DFT results

Mo2NiAs in C2/m; DFT (r2SCAN); rigidity modulus: 82 GPa; elastic modulus (E): 219 GPa
TaZn3 in Pm-3m; DFT (PBEsol); rigidity modulus: 83 GPa; elastic modulus (E): 211 GPa
Mn5Co3 in P4/mmm; DFT (r2SCAN); rigidity modulus: 91 GPa; elastic modulus (E): 223 GPa
Na2FeAlSi4O12 in C2; r2SCAN+U; rigidity modulus: 78 GPa; elastic modulus (E): 195 GPa
cubic KTO; DFT (r2SCAN); rigidity modulus: 135 GPa; elastic modulus (E): 334 GPa [measured: shear modulus = 124 GPa, Young's modulus = 316 GPa]
Sc3S2 in R-3m; r2SCAN+rVV10; rigidity modulus: 48 GPa; elastic modulus (E): 122 GPa
CaRhIn in Pnma; DFT (r2SCAN); rigidity modulus: 25 GPa; elastic modulus (E): 68 GPa
cinnabar (mercuric sulfide) in P3221; r2SCAN+rVV10; rigidity modulus: 15 GPa; elastic modulus (E): 37 GPa